Computed values

Ni12Al3Si (nickel aluminum silicide) (P4/mmm) by r2SCAN meta-GGA => bulk modulus B 211 GPa
LiAc3Cr2O9 (lithium actinium chromium oxide) (C2) by r2SCAN+U => Cr 3d orbital occupancy per atom 3.9, Cr 3d-band center vs. VBM (occupied states) -3.12 eV, Ac 6d orbital occupancy per atom 1.0, Ac 6d-band center vs. VBM (occupied states) -3.21 eV, Ac 5f orbital occupancy per atom 0.4, Ac 5f-band center vs. VBM (occupied states) -2.73 eV
defect stannite CdIn2Te4 by r2SCAN+rVV10 => average partial charge on cadmium by Bader partitioning 0.56 e, average partial charge on indium by Bader partitioning 0.82 e, average partial charge on tellurium by Bader partitioning -0.55 e
Sc-Ag-Ga compound Sc4Ag3Ga (R-3m) by r2SCAN meta-GGA => unscreened Drude plasma frequency ħω_p 4.53 eV, lowest principal unscreened plasma frequency 4.40 eV, lowest plasmon energy 11.88 eV, solar absorptance at zero transmittance 47 %, light transmittance τv of a 10 nm layer 38 %, width of the energy range where the principal components of Re ε differ in sign 0.00 eV